Simulation summary

PBEsol gives Fe5SiGe2 (space group I4/mmm) a ΔH_f of -0.2 eV atom⁻¹.

HSE06 gives the (101) surface of La2Au2Al (space group P4/mbm) (10.8 Å film) a mean density of states in a window of roughly ±0.2 eV centred on E_F of 0.521 states/eV per atom.

HSE06 gives a Cs2BeO2(010) slab (space group C2/m) (8.8 Å slab) a specific surface energy of 0.2 J/m^2.

MACE-MPA-0 (machine-learned potential) gives Mg3LaY2Zn6In3 (space group C2) a shear modulus (VRH average) of 31.75 GPa, a modulus of elasticity (Hill average) of 81.39 GPa, a highest zone-center phonon frequency of the computed cell of 259.2 cm⁻¹, a mixing energy relative to MgLaZn2In and MgYZn2In in the F222 structure of 1.391 meV atom⁻¹, an isotropic Poisson ratio (VRH) of 0.282 and a v_L (polycrystal) of 4.280 km s⁻¹.

r2SCAN gives a neutral Si vacancy (site 2 of 5) in Ge2Si9C (space group Cm) (48-atom cell) an average outward relaxation of the first-neighbor shell around the defect of -0.553 Å and a maximum host-atom displacement Δr_max of 2.017 Å.

HSE06 predicts that a ZrPd2Au(100) slab (space group I4/mmm) (8.1 Å slab) has a mean density of states in a window of roughly ±0.2 eV centred on E_F of 0.571 states/eV per atom.

HSE12s gives a freestanding sheet of TiS2I2 (space group C2/m) (layer number N = 1) an IP of 6.4 eV.

r2SCAN predicts that a thin (110)-oriented layer of Hf3RuZn2 (ca. 9 Å thick, outermost ruthenium exchanged for osmium) has a mean density of states in a window of roughly ±0.2 eV centred on E_F of 0.665 states/eV per atom.

r2SCAN+SOC predicts that a neutral Nb vacancy (site 1 of 2) in Nb4GeC2Sb (space group P-6m2) (32-atom cell, from the pure elements) (remark: doubtful: it includes the strain energy of another functional's geometry) has a formation enthalpy of 2.5 eV.

PBEsol gives MnFe3CoNi (space group P4mm) (remark: doubtful) a total magnetic moment per atom of 1.0 μB/atom.

r2SCAN gives the V(Ag)[0] defect in Au3Ag (space group Pmm2) (32-atom simulation cell) a mean density of states in a window of roughly ±0.4 eV centred on E_F of 0.256 states/eV per atom.

MS0 gives Ru3Co (space group P63/mmc) a mean density of states in a window of roughly ±0.2 eV centred on E_F of 0.870 states/eV per atom.